DFT results

SevenNet-l3i5 (machine-learned potential) run on Zr2AgAl2 (space group P4/mbm), (100) surface plane, 6.6 Å film finished: E_surf = 1.35 J/m^2
HISS run on CaMg3 (space group P6_3/mmc), (10-11) surface plane, 3.9 Å film (remark: doubtful: it includes the strain energy of another functional's geometry) finished: E_surf = 0.66 J/m^2
r2SCAN+rVV10 run on α-cristobalite silica (space group P4_12_12), (001) surface plane, 5.3 Å film (remark: doubtful: it includes the strain energy of another functional's geometry) finished: E_surf = 2.22 J/m^2; vs experiment: SiO2 (phase not stated): mean surface energy 0.287 J/m² (surface free energy in vacuo)
PET-OMat-S (machine-learned potential) run on CsHgInCl6 (space group P312), (11-20) surface plane, 10.1 Å film finished: E_surf = 0.07 J/m^2